DFT results

Within DFT-r2SCAN, crystalline Os3Ta on amorphous HfSiO4 (remark: a learned potential made the glass; this method failed its lab check) is found to have an effective work function of 4.778 eV.
largely disordered Y on amorphous HfSiO4 with 7 O/nm² between them was studied in DFT-r2SCAN (remark: a learned potential made the glass; this method failed its lab check), where its effective work function equals 3.635 eV.
Within DFT-r2SCAN, crystalline Ti3Cd deposited on a-ZrO2 (remark: a learned potential made the glass; this method failed its lab check) is found to have an effective work function of 3.601 eV.
largely disordered HfLu on amorphous HfO2 with 7 O/nm² between them was studied in DFT-r2SCAN (remark: a learned potential made the glass; this method failed its lab check), where its effective work function equals 3.314 eV.
crystalline AlRu deposited on a-Al2O3 was studied in DFT-r2SCAN (remark: a learned potential made the glass; this method failed its lab check), where its effective work function equals 4.426 eV.
Within DFT-r2SCAN, largely disordered CaCd deposited on a-Al2O3, with 2 O/nm² at the interface (remark: a learned potential made the glass; this method failed its lab check) is found to have an effective work function of 3.025 eV.
Ag3Ta deposited on a-HfO2 was studied in DFT-r2SCAN (remark: a learned potential made the glass; this method failed a lab check: effective work function on HfO₂), where its effective work function equals 3.894 eV.
Within DFT-r2SCAN, crystalline PtRu deposited on a-HfO2, with 2 O/nm² at the interface (remark: a learned potential made the glass; this method failed its lab check) is found to have an effective work function of 5.148 eV.
Within DFT-r2SCAN, Ti3Tc deposited on a-Al2O3 (remark: a learned potential made the glass; this method failed a lab check: effective work function on HfO₂) is found to have an effective work function of 3.768 eV.
crystalline WZn deposited on a-HfO2 was studied in DFT-r2SCAN (remark: a learned potential made the glass; this method failed its lab check), where its effective work function equals 3.937 eV.
Within DFT-r2SCAN, CuGa deposited on a-HfSiO4 (remark: a learned potential made the glass; this method failed a lab check: effective work function on HfO₂) is found to have an effective work function of 4.241 eV.
crystalline NbTaN2 on amorphous HfSiO4 with 2 O/nm² between them was studied in DFT-r2SCAN (remark: a learned potential made the glass; this method failed its lab check), where its effective work function equals 4.243 eV.